First-principles data

r2SCAN gives the iron gallium silicide Fe₃GaSi₂ in P4/mmm an energy of formation of -0.14 eV per atom.
r2SCANh gives Ti₁₅MnSr₄Ba₁₂O₄₈ in Cm an energy of formation of -3.38 eV per atom.
r2SCAN predicts that a (312̄) slab of palladium copper antimonide Pd₆CuSb in C2/m has a work function of 4.94 eV.
HSE06 predicts that Ta₁₂Gd₃SbO₃₆ in Cm has a calculated band gap with spin-orbit coupling of 4.02 eV.
HSE06 predicts that the beryllium chromium oxide Be₃₁CrO₃₂ in Cm has a calculated band gap of 3.26 eV.
r2SCAN+rVV10 gives In₂Ti₄CO in P3̄m1 (remark: the magnetic order is undecided) a largest atomic moment of 0.27 μB, a magnetisation of 0.00 T, a size of the spin polarisation at Fermi level of 0.00 % and a lead of parallel spins over the best other order of -2 meV per magnetic atom.
the study of adsorption in BEEF-vdW (on RPBE's structures) gives a (110) slab of ordered Hf₀.₅Ti₀.₅N in P4/mmm a spread of the adsorption energy of H over BEEF-vdW's ensemble of 0.24 eV.
DD-r2SCANH with spin-orbit coupling predicts that pyrochlore lutetium hafnate in Fd3̄m has an excess of the least direct gap over the band gap by DD-r2SCANH of 0.00 eV.
r2SCAN gives the scandium iron carbide Sc₂Fe₂C₃ in C2/m a largest atomic moment of 1.52 μB, a magnetisation of 0.00 T, a size of the spin polarisation at Fermi level of 0.00 % and a lead of parallel spins over the best other order of -66 meV per magnetic atom.
In experiments on TiBe12 (I4/mmm), the density is 2.26 g/cm³ (X-ray density). r2SCAN gives titanium dodecaberyllide in I4/mmm a density of 2.33 g/cm³, an energy above competing phases of -2 meV/atom, a cohesive energy of 4.02 eV/atom and a states at Fermi level of 0.22 per eV per atom.
HSE06 gives the tantalum ruthenium antimonide TaRuSb in F4̄3m a calculated least direct gap of 2.61 eV and a calculated band gap with spin-orbit coupling of 1.27 eV.
r2SCAN gives a (010) slab of Ir-Al compound Ir₄Al₁₃ in C2/m a work function of 4.30 eV.